Computed values

Crystal  Case  Theory  Remark  ¹⁷O quadrupolar coupling constant C_Q [MHz]  Quadrupole asymmetry parameter η
glassy InGaZnO4  O atom (bonded to 1 Ga and 3 Zn; 3.25 Å from the defect) at interstitial H (charge -1; as a hydroxyl; nearest metals Zn at 2.5 Å, Ga at 2.7 Å, Zn at 2.7 Å, In at 2.8 Å and Zn at 2.8 Å)  r2SCAN meta-GGA  such values missed their lab check; a learned potential made the glass; metals trap two of the electrons, and in HSE06 such forms are almost never as stable as charge +1; includes a lasting rearrangement of the glass  3.42  0.37